{"formula": "CoMnB2O5", "sg": "P-1", "xc": "r²SCAN+U", "electron effective mass mn* (density of states) [m_e]": 28, "CB effective density of states at 300 K [cm^-3]": 3.8e+21, "energy separation to the next conduction band of the same spin [eV]": 0.02, "valence-band hole effective mass [m_e]": 6.5, "hole density-of-states effective mass [m_e]": 9.9, "hole effective density of states (Nv) at 300 K [cm^-3]": 7.9e+20}
{"formula": "CaPtZnGa2", "sg": "Imm2", "xc": "r2SCAN meta-GGA", "elastic modulus c44 [GPa]": 29.4, "elastic modulus c55 [GPa]": 30.8, "elastic modulus c66 [GPa]": 23.6}
{"formula": "Y2RuRhZn", "sg": "Imm2", "xc": "r2SCAN meta-GGA", "imaginary part of the dielectric constant due to interband transitions at 0.5 eV": 45, "imaginary part of the dielectric constant due to interband transitions at 0.75 eV": 60, "imaginary part of the dielectric constant due to interband transitions at 1 eV": 33, "imaginary part of the dielectric constant due to interband transitions at 1.25 eV": 25, "imaginary part of the dielectric constant due to interband transitions at 1.5 eV": 24, "imaginary part of the dielectric constant due to interband transitions at 2 eV": 16}
{"formula": "Mn3FeRh4", "sg": "Pmmm, #47", "xc": "r2SCAN meta-GGA", "electric field gradient (EFG) Vzz at iron nuclei [×10²¹ V/m²]": -1.13, "η of the EFG at Fe": 0.24}
{"formula": "C12H15ClN4O3", "sg": "P-1, #2", "xc": "r²SCAN+rVV10", "E(VB) − E(VB−1) [eV]": 0.01}
{"formula": "Ca2Au3ZnSi4", "sg": "P-4m2, #115", "xc": "r2SCAN meta-GGA", "average volume per atom [Å3/atom]": 18.5}
{"formula": "Na2BaAs4", "sg": "C2/c, #15", "xc": "r²SCAN+rVV10", "modulus of the barium nuclear quadrupole coupling e²Qq/h [MHz]": 53.3, "highest Ba NQR frequency [MHz]": 30.3}
{"formula": "CuSc6Se5", "sg": "C2/m, #12", "xc": "r2SCAN meta-GGA", "B0 [GPa]": 79}
{"formula": "Sc6Ir7Ga16", "sg": "Fm-3m, #225", "xc": "r2SCAN meta-GGA", "D(EF) [per eV per atom]": 0.52}
{"formula": "La3Pt5Si", "sg": "Imma, #74", "xc": "r2SCAN meta-GGA", "average volume per atom [Å3/atom]": 20.9}
{"formula": "C4H10I3NOPb", "sg": "P2_12_12_1, #19", "xc": "r²SCAN+rVV10", "elastic modulus c11 [GPa]": 27.2, "elastic modulus c12 [GPa]": 6.2, "elastic modulus c13 [GPa]": 10.0, "elastic modulus c22 [GPa]": 25.6, "elastic modulus c23 [GPa]": 6.6, "elastic modulus c33 [GPa]": 16.7}
{"formula": "PdSnAs", "sg": "F-43m, #216", "case": "Sn-119 Mossbauer data", "xc": "r2SCAN meta-GGA", "Sn isomer shift relative to CaSnO3 or SnO2 [mm/s]": 2.42, "quadrupolar splitting for Sn [mm/s]": 0.00}